With ωB97M-V//ωB97X-D3(BJ), we obtain for the gas-phase dissociative ionization e⁻ + ZnH(OiPr) → Zn(OiPr) + H⁺ + 2 e⁻ (remark: not checked against measurements) a thermodynamic threshold (T = 0 K) of 16.92 eV.
With r2SCAN-D4//ωB97X-D3(BJ), we obtain for the reaction MnH(CO)4(g) + e⁻ → MnH(CO)3(g) + CO⁺(g) + 2e⁻ (remark: not checked against measurements; the double hybrid and the other functionals disagree; a ground state's spin is unsure) a thermodynamic threshold (T = 0 K) of 15.75 eV.
Calculations on the gas-phase dissociative ionization e⁻ + GeCl3(acac) → GeCl2(acac) + Cl⁺ + 2 e⁻ (acac: acetylacetonato) with PBE0-D3(BJ)//ωB97X-D3(BJ) (remark: not checked against measurements) yield a thermodynamic threshold (T = 0 K) of 16.34 eV.
Calculations on the gas-phase DEA channel GaBr3(CO) + e⁻ → GaBr2(CO)⁻ (as loosely bound fragments) + Br with CCSD(T)//ωB97X-D3(BJ) (remark: not checked against measurements) yield a thermodynamic threshold (T = 0 K) of 0.51 eV.
Calculations on dissociative electron attachment to gas-phase SiHF2Br yielding SiHFBr⁻ + F with ωB97M-V//ωB97X-D3(BJ) (remark: not checked against measurements) yield a thermodynamic threshold (T = 0 K) of 4.47 eV.
With PBE0-D3(BJ)//ωB97X-D3(BJ), we obtain for the gas-phase dissociative electron attachment e⁻ + InHMeCl → InHCl + CH3⁻ (remark: not checked against measurements) a thermodynamic threshold (T = 0 K) of 2.67 eV.
Calculations on the gas-phase dissociative electron attachment e⁻ + SiCl(NHMe) → SiCl + NHMe⁻ with CCSD(T)//ωB97X-D3(BJ) (remark: not checked against measurements) yield a thermodynamic threshold (T = 0 K) of 3.87 eV.
With B2GP-PLYP-D3(BJ)//ωB97X-D3(BJ), we obtain for the gas-phase ion-pair dissociation e⁻ + ScOF → ScF⁺ + O⁻ + e⁻ (remark: not checked against measurements) a thermodynamic threshold (T = 0 K) of 11.96 eV.
With r2SCAN-D4//ωB97X-D3(BJ), we obtain for the gas-phase ion-pair formation e⁻ + RuCp(allyl)(CO) → RuCp(allyl)⁻ + CO⁺ + e⁻ (remark: not checked against measurements) a thermodynamic threshold (T = 0 K) of 15.49 eV.
With B2GP-PLYP-D3(BJ)//ωB97X-D3(BJ), we obtain for the gas-phase dissociative ionization e⁻ + TiF2(NMe2)2 → TiF2(NMe2) + NMe2⁺ + 2 e⁻ (remark: not checked against measurements; a ground state's spin is unsure; the ion is taken intact, though it has a lower isomer) a thermodynamic threshold (T = 0 K) of 12.14 eV.
Calculations on the process GeH2Cl(g) + e⁻ → GeH2(g) + Cl⁺(g) + 2e⁻ with r2SCAN-D4//ωB97X-D3(BJ) (remark: not checked against measurements) yield a thermodynamic threshold (T = 0 K) of 16.30 eV.
Calculations on the gas-phase ion-pair dissociation e⁻ + AlH(OH)2 → Al(OH)2⁺ + H⁻ + e⁻ with ωB97M-V//ωB97X-D3(BJ) (remark: not checked against measurements; a structure keeps a stray imaginary mode) yield a thermodynamic threshold (T = 0 K) of 10.11 eV.
With ωB97M-V//ωB97X-D3(BJ), we obtain for the gas-phase dissociative electron attachment e⁻ + Bi(OtBu) → Bi⁻ + OtBu (remark: not checked against measurements) a thermodynamic threshold (T = 0 K) of 1.17 eV.
With B2GP-PLYP-D3(BJ)//ωB97X-D3(BJ), we obtain for dissociative electron attachment to gas-phase SiCl(NH2) yielding Si(NH2)⁻ + Cl (remark: not checked against measurements; a ground state's spin is unsure) a thermodynamic threshold (T = 0 K) of 4.50 eV.
Calculations on the gas-phase ion-pair formation e⁻ + ZrCp(NMe2)2 → ZrCp(NMe2)⁺ (rearranged) + NMe2⁻ + e⁻ with B2GP-PLYP-D3(BJ)//ωB97X-D3(BJ) (remark: not checked against measurements) yield a thermodynamic threshold (T = 0 K) of 8.64 eV.
Calculations on the gas-phase dissociative electron attachment e⁻ + GaH2(OtBu) → GaH2 + OtBu⁻ with PBE0-D3(BJ)//ωB97X-D3(BJ) (remark: not checked against measurements) yield a thermodynamic threshold (T = 0 K) of 2.22 eV.
With ωB97M-V//ωB97X-D3(BJ), we obtain for the gas-phase dissociative ionization e⁻ + BEt3 → BEt2⁺ + C2H5 + 2 e⁻ (remark: not checked against measurements) a thermodynamic threshold (T = 0 K) of 10.06 eV.
Calculations on the process PO2(g) + e⁻ → PO(g) + O⁺(g) + 2e⁻ with CCSD(T)//ωB97X-D3(BJ) (remark: not checked against measurements) yield a thermodynamic threshold (T = 0 K) of 18.60 eV.
Calculations on the gas-phase dissociative electron attachment e⁻ + SeMe(CF3) → SeMe + CF3⁻ with PBE0-D3(BJ)//ωB97X-D3(BJ) (remark: not checked against measurements) yield a thermodynamic threshold (T = 0 K) of 1.15 eV.
With ωB97M-V//ωB97X-D3(BJ), we obtain for dissociative electron attachment to gas-phase CoI3 yielding I⁻ and CoI2 (remark: not checked against measurements; unsure, as CCSD(T) disagrees) a thermodynamic threshold (T = 0 K) of -2.42 eV.
With PBE0-D3(BJ)//ωB97X-D3(BJ), we obtain for the gas-phase dissociative electron attachment e⁻ + AlCl2(NHtBu) → AlCl2⁻ + NHtBu (remark: not checked against measurements) a thermodynamic threshold (T = 0 K) of 1.86 eV.
Calculations on the gas-phase dissociative electron attachment e⁻ + MoO2Cl(OtBu) → MoOCl(OtBu)⁻ + O with B2GP-PLYP-D3(BJ)//ωB97X-D3(BJ) (remark: not checked against measurements) yield a thermodynamic threshold (T = 0 K) of 5.22 eV.
Calculations on the gas-phase ion-pair dissociation e⁻ + RuF(OH) → Ru(OH)⁺ + F⁻ + e⁻ with CCSD(T)//ωB97X-D3(BJ) (remark: not checked against measurements) yield a thermodynamic threshold (T = 0 K) of 9.52 eV.
Calculations on the gas-phase dissociative ionization e⁻ + PCl2(NHMe) → PCl2 + NHMe⁺ (rearranged) + 2 e⁻ with CCSD(T)//ωB97X-D3(BJ) (remark: not checked against measurements) yield a thermodynamic threshold (T = 0 K) of 9.30 eV.